Calculated properties

[r2SCAN meta-GGA] substitutional Cu at the Al site of the Σ5 (310)[001] symmetric tilt grain boundary in CsCl-type NiAl, solute at its minimum-energy site, area per solute 0.78 nm²: d_min(Cu-Al) at the Cu solute = 2.40 Å, d_min(Cu-Ni) at the Cu solute = 2.47 Å, copper solute atomic volume from Voronoi analysis = 12.8 Å^3